DFT results

Formula & Case & Method & Remark & E$_{B}$(Ni 2p3/2) (E$_{F}$ = 0, calibrated to one experimental line) [eV] \\
\hline
clean NiSi(010) (Pnma setting, b the shortest axis) & surface Ni atom (bonded to 4 Si, and to C of the adsorbate; 0.2 Å above the adsorbate-free surface's top heavy atom) beside intact adsorbed Cr(CO)6, coverage 0.89 × 10¹⁴ cm⁻² & RPBE ΔSCF on r2SCAN+rVV10 geometries & its lab check passed, but had no case like this; the thin slab distorts; the surface is metastable, as it has a lower form; its calibration, in a metal, may not carry over; at best metastable, as a reacted form is lower & 852.97 \\